formula & symmetry & case & functional & remark & near-Fermi-level density of states (DOS, window half-width ≈ 0.4 eV) [states/eV per atom] \\
\hline
Ti$_{3}$CoNi$_{4}$Si$_{4}$ & Pm, No. 6 & neutral Ni-site vacancy (site 3 of 4), 24-atom cell & r2SCAN & - & 0.686 \\
TiPtSe4 & P-3m1 & Sb substituting for Ti, 1 in 4 & PBE+D3(BJ) & - & 0.247 \\
Re2AlB2 & Cmmm & neutral B vacancy, 25-atom cell & r2SCAN & - & 0.259 \\
TiPd$_{2}$PtSi$_{3}$Ge & Pm, No. 6 & - & PBEsol & - & 0.530 \\
Pt$_{3}$PdGeSi$_{3}$ & Pm, No. 6 & As dopant on a Si site (next to 2 Pd, 4 Pt and 2 Si), under +1.5% of biaxial strain in the (100) plane (on the ordered crystal's own axes), 8.33% As & PBEsol & - & 0.301 \\
TaTi$_{3}$Si$_{4}$ & Pmmm, No. 47 & neutral Ta-site vacancy, 32-atom cell & r2SCAN & - & 0.564 \\
TiCo6Ge6 & P6/mmm & - & r2SCAN & - & 0.666 \\
La3In8Pb & Pmmm & Cd substituting for In (site 3 of 5), 12.5% Cd & PBEsol & doubtful & 0.467 \\
Pd & Fm-3m & neutral C interstitial, 27-atom cell & LDA & doubtful & 1.293 \\
Li$_{3}$Cd$_{3}$Ag$_{6}$Sn$_{4}$ & Cm, No. 8 & - & WC & - & 0.261 \\
IrMoO$_{5}$ & Pm, No. 6 & - & PBEsol & - & 0.311 \\
Zr & Cmcm & Ca substituting for Zr, under -1.5% of biaxial strain in the (10-10) plane, 12.5% Ca & r2SCAN+rVV10 & doubtful: the average over energy may be far from the value at the Fermi level itself, and can even change the other way & 0.992 \\